First-principles data

## Cr2In4SeS7 (Cm)
GGA-PBEsol results
magnetic moment per atom: 0.45 μB/atom

## KPb2C2O6F (P63/mmc), sheet, 2 layers
TASK results
electron affinity: 0.80 eV

## ζ-V2O5 (C2/m), neutral H interstitial, 42-atom cell
HSE results
remark: doubtful
computed largest energy gap near the Fermi level: 1.577 eV
measured: undoped V2O5 (Pmmn): band gap = 2.23 eV

## Ge2O3 (R-3, No. 148), 2D sheet, 1-layer slab
r²SCAN+rVV10 results
formation energy per atom: -1.62 eV atom⁻¹

## Mg2ScZn (P4mm, No. 99), (110) surface, t_film = 4.4 Å
HSE results
vacuum work function: 3.40 eV

## Zr6C2N (P4_2/mnm, No. 136), (100) surface, t_film = 10.8 Å
GGA-PBEsol results
N(E) within ~0.2 eV of EF: 0.777 states/eV per atom

## CuIn2Se3Cl (Cm, No. 8), (010) surface, t_film = 8.2 Å
r²SCAN results
electron affinity: 4.46 eV

## RuRhAl2 (P4/mmm, No. 123)
AM05 results
volume per atom: 13.1 Å^3/atom

## Ga6PSb5 (P3m1), Ge substituting for Sb (site 4 of 5), 1 in 15
r²SCAN results
unit cell dimension a: 4.216 Å
lattice parameter c: 21.02 Å
mean dopant–neighbour distance over the 4 closest atoms: 2.451 Å
ΔV/V (per-atom volumes): -1.428 %

## HfZr2TiS2O6 (C2, No. 5)
rMS-RPBEl results
volume per atom: 17.1 Å^3/atom

## Pt2CuAl (I4/mmm, No. 139)
r²SCAN-L results
N(E) within ~0.4 eV of EF: 0.250 states/eV per atom

## Zr4Al (I4/m), (110) surface, 14.9 Å film
r²SCAN+SOC results
vacuum work function: 3.35 eV

## AgBS2 (P2_1, No. 4), (100) surface, t_film = 13.0 Å
DFT-LDA results
computed minimum vertical band gap: 1.491 eV

## RhNi2Te6 (P-31m, No. 162)
optPBE-vdW results
remark: doubtful: it includes the strain energy of another functional's geometry
formation energy per atom: -0.25 eV atom⁻¹

## V3W (P4/mmm, No. 123), Mo atom occupying a W lattice site (Mo_{W}), site fraction 1/8
DFT-LDA results
remark: doubtful: it includes the strain energy of another functional's geometry
ΔE_sub: -0.10 eV

## Mg2Cd4Se5Te (Cm, No. 8)
PET-OMAD-S (machine-learned potential) results
volume per atom: 28.5 Å^3/atom

## CdHg5Te6 (P31m, No. 157)
MVS results
electron effective mass m*: 0.10 m_0

## Ga4BAs3Sb2 (R3m, No. 160), neutral B-on-Ga antisite defect (BGa) (site 1 of 4), supercell size: 40 atoms, reference: pure elements
HSE results
remark: doubtful: it includes the strain energy of another functional's geometry
formation energy: 2.03 eV

## RbLi2SbSe4 (I-42m, No. 121), neutral Sb monovacancy (VSb), supercell size: 64 atoms, reference: pure elements
HSE results
remark: doubtful: it includes the strain energy of another functional's geometry
formation energy: 3.00 eV

## BaSc2ZrO6 (Pmn2_1, No. 31), La atom occupying a Ba lattice site (LaBa), site fraction 1/4
SCAN+rVV10 results
remark: doubtful: it includes the strain energy of another functional's geometry
ΔE_sub: 0.22 eV

## BaSi2 (P6/mmm, No. 191), neutral Ba self-interstitial (Ba_{i}), 36-atom supercell, Ba-rich conditions
GGA-PBEsol results
formation energy: 2.90 eV

## TaFeGe (Pnma, No. 62), (010) surface, t_film = 7.6 Å
GGA-PBEsol results
magnetic moment per atom: 0.38 μB/atom

## Ta2CN (P-3m1, No. 164), neutral Ta monovacancy (VTa) (next to 3 C and 3 N), supercell size: 32 atoms, reference: pure elements
vdW-DF3-opt2 results
remark: doubtful: it includes the strain energy of another functional's geometry
formation energy: 3.51 eV

## MnFe2Co8Ni (Cmm2, No. 35)
MEAM (force field) results
lowest optical phonon frequency at Γ (imaginary shown as negative): 137.1 cm-1